Calculated properties

## interstitial O2 in a-InGaZnO4 (cooling rate 270 K/ps), E_C − E_F = 0 eV, reference: O2(g)
HSE06 results
remark: a learned potential made the glass; not checked against measurements, and a related check on crystals missed; without dispersion
standard deviation over sites beside voids of the formation energy (charge 0): 0.38 eV
standard deviation over sites beside voids of the formation energy (charge -1): 0.28 eV
standard deviation over sites beside voids of the formation energy (charge -2): 0.36 eV

## an interstitial N2 molecule in amorphous In-Ga-Zn oxide (In:Ga:Zn = 5:1:3), Fermi level at the conduction band minimum, against N2 gas
r2SCAN results
remark: a learned potential made the glass; not checked against measurements; without dispersion
standard deviation over sites beside voids of the formation energy (charge 0): 0.52 eV

## H2 interstitial in amorphous In-Zn oxide with a cation ratio of In:Zn = 1:1, E_C − E_F = 0 eV, reference: H2(g)
r2SCAN results
remark: a learned potential made the glass; not checked against measurements
standard deviation over sites beside voids of the formation energy (charge 0, where H2 stays whole): 0.10 eV

## O2 interstitial in amorphous In-Zn oxide with a cation ratio of In:Zn = 1:5, E_C − E_F = 0 eV, reference: O2(g)
HISS results
remark: a learned potential made the glass; not checked against measurements, and a related check on crystals missed; without dispersion; the sites that gave a value needn't be typical
standard deviation over sites beside voids of the formation energy (charge 0): 0.45 eV

## interstitial H2 molecule in amorphous In-Ga-Zn oxide (In:Ga:Zn = 1:1:4), E_C − E_F = 0 eV, reference: H2(g)
HISS results
remark: a learned potential made the glass; not checked against measurements
standard deviation over sites beside voids of the formation energy (charge 0, where H2 stays whole): 0.11 eV

## O2 interstitial in amorphous In-Zn oxide with a cation ratio of In:Zn = 5:1, E_C − E_F = 0 eV, reference: O2(g)
HISS results
remark: a learned potential made the glass; not checked against measurements, and a related check on crystals missed; without dispersion
standard deviation over sites beside voids of the formation energy (charge 0): 0.27 eV
standard deviation over sites beside voids of the formation energy (charge -1): 0.41 eV
standard deviation over sites beside voids of the formation energy (charge -2): 0.49 eV

## interstitial N2 molecule in amorphous In-Ga-Zn oxide (In:Ga:Zn = 2:1:2), E_C − E_F = 0 eV, reference: N2(g)
HISS results
remark: a learned potential made the glass; not checked against measurements; without dispersion
standard deviation over sites beside voids of the formation energy (charge 0): 0.51 eV

## interstitial O2 molecule in amorphous In-Ga-Zn oxide (In:Ga:Zn = 2:1:3), E_C − E_F = 0 eV, reference: O2(g)
DD-PBE0 results
remark: a learned potential made the glass; not checked against measurements, and a related check on crystals missed; without dispersion
standard deviation over sites beside voids of the formation energy (charge 0): 0.58 eV
standard deviation over sites beside voids of the formation energy (charge -1): 0.40 eV
standard deviation over sites beside voids of the formation energy (charge -2): 0.31 eV

## an interstitial H2 molecule in amorphous In-Ga-Zn oxide (In:Ga:Zn = 2:3:1), Fermi level at the conduction band minimum, against H2 gas
DD-PBE0 results
remark: a learned potential made the glass; not checked against measurements
standard deviation over sites beside voids of the formation energy (charge 0, where H2 stays whole): 0.15 eV

## an interstitial H2 molecule in amorphous In-Ga-Zn oxide (In:Ga:Zn = 3:2:1), Fermi level at the conduction band minimum, against H2 gas
r2SCAN results
remark: a learned potential made the glass; not checked against measurements
standard deviation over sites beside voids of the formation energy (charge 0, where H2 stays whole): 0.12 eV

## interstitial O2 molecule in amorphous In-Ga-Zn oxide (In:Ga:Zn = 4:2:3), E_C − E_F = 0 eV, reference: O2(g)
DD-PBE0 results
remark: a learned potential made the glass; not checked against measurements, and a related check on crystals missed; without dispersion
standard deviation over sites beside voids of the formation energy (charge -1): 0.49 eV
standard deviation over sites beside voids of the formation energy (charge -2): 0.72 eV
standard deviation over sites beside voids of the formation energy (charge 0): 0.39 eV

## one added water molecule (whole or as two hydroxyls) in amorphous In-Ga oxide (In:Ga = 1:2), Fermi level at the conduction band minimum, against water vapour
HSE06 results
remark: a learned potential made the glass; not checked against measurements, and a related check on crystals missed; without dispersion
standard deviation over sites beside voids of the formation energy (charge 0, as two hydroxyls): 0.49 eV
standard deviation over sites beside voids of the formation energy (charge 0, as a whole molecule): 0.33 eV

## interstitial N2 molecule in amorphous In-Ga-Zn oxide (In:Ga:Zn = 3:1:2), E_C − E_F = 0 eV, reference: N2(g)
HSE06 results
remark: a learned potential made the glass; not checked against measurements; without dispersion
standard deviation over sites beside voids of the formation energy (charge 0): 0.72 eV

## H2 interstitial in amorphous In-Ga oxide with a cation ratio of In:Ga = 2:1, E_C − E_F = 0 eV, reference: H2(g)
HISS results
remark: a learned potential made the glass; not checked against measurements
standard deviation over sites beside voids of the formation energy (charge 0, where H2 stays whole): 0.15 eV

## interstitial N2 molecule in amorphous In-Ga-Zn oxide (In:Ga:Zn = 1:2:1), E_C − E_F = 0 eV, reference: N2(g)
HSE06 results
remark: a learned potential made the glass; not checked against measurements; without dispersion
standard deviation over sites beside voids of the formation energy (charge 0): 0.26 eV